Calculated properties

[ωB97M-V//ωB97X-D3(BJ)] IrHCl3⁻(g) → IrCl3⁻(g) + H(g) (remark: not checked against measurements; a ground state's spin is unsure): D(0 K) = 2.64 eV
[ωB97M-V//ωB97X-D3(BJ)] gas-phase dissociation TaCl3(NEtMe)⁺ → TaCl3⁺ + NEtMe (remark: not checked against measurements): D(0 K) = 4.98 eV
[ωB97M-V//ωB97X-D3(BJ)] RhCl2(NH2)⁻(g) → RhCl(NH2)⁻(g) + Cl(g) (remark: not checked against measurements): D(0 K) = 3.51 eV
[ωB97M-V//ωB97X-D3(BJ)] gas-phase reaction AlCl3(C2H4)⁻ → AlCl2(C2H4) + Cl⁻ (remark: not checked against measurements): D(0 K) = 2.68 eV